Calculated properties

| Compound | Space group | Case | Functional | Remark | Result |
|---|---|---|---|---|---|
| clean Ge(100)-p(2×2) surface with asymmetric dimers | - | C atom (in C4H12NSi; bonded to 2 H, N and C; one of 2 alike) of the adsorbed product of the step SiH2(NEt2)2 → SiH2(NEt2)* + NEt2*, 0.78 nm⁻² coverage | r²SCAN ΔSCF on r²SCAN+rVV10 geometries | its lab check passed, but had no case like this; the product may have lower forms | C 1s core ionization energy (relative to the vacuum level of the surface with no adsorbate, calibrated using one experimental peak) 290.30 eV |
| dimolybdenum carbide | No. 60 | Be solute, Δμ_i ≤ 0 and vacancy E_f ≥ 0 as the only bounds on the rich limits, no limits from other compounds | RPBE on r²SCAN geometries | the same calculation in r2SCAN missed its lab check | equilibrium activation energy for diffusion by the Mo vacancy mechanism, relative to its most stable site (Mo-rich limit) 4.57 eV; activation energy for Mo-vacancy-mediated diffusion at equilibrium under C-rich conditions, referenced to the most stable site 4.29 eV |
| Cd single atom on pristine 1T-phase HfS2 monolayer, free-standing | - | - | rev-vdW-DF2 on r²SCAN+rVV10 geometries | the same calculation in r2SCAN+rVV10 missed its lab check | E_b at the lowest-energy site, relative to the free atom (positive = bound) 0.17 eV |
| the reaction PH2* → PH* + H* on Al/Ru-terminated RuAl(110) | - | - | harmonic transition-state theory on RPBE//rev-vdW-DF2 | the saddle is mainly another motion than the bond's breaking | 200 °C forward rate constant, log10(k/s⁻¹) 8.8; 300 °C forward rate constant, log10(k/s⁻¹) 9.6; 400 °C forward rate constant, log10(k/s⁻¹) 10.1; 300 °C reverse rate constant per site at unit coverages, log10(k/s⁻¹) 6.5 |